Computed values

crystal; space group; theory; remark; result
WZr; Cmmm; MACE-MPA-0 (machine-learned potential); -; "polycrystalline shear modulus in the Voigt-Reuss-Hill approximation 51.52 GPa; Hill Young's modulus E_H 141.9 GPa; polycrystalline Poisson's ratio ν (Hill average) 0.377; longitudinal wave velocity of the polycrystalline aggregate 4.632 km/s; polycrystalline shear wave velocity 2.057 km/s; Debye temperature from elastic constants 260.1 K"
RuSi₂; Fm-3m; DFT (PBEsol); without LO-TO splitting; highest Γ-point phonon frequency 268 cm-1